| Formula | Space group | Case | Functional | γ_surf [J/m^2] |
|---|---|---|---|---|
| ordered Sr₀.₅Ca₁.₅LaSbO₆ | P1, No. 1 | (1 1̄ 1) surface plane | DFT (r2SCAN) | 1.32 |
| Ag18NiN6Se5O18 | P3 | (0001) surface, no spin | DFT (r2SCAN) | 0.54 |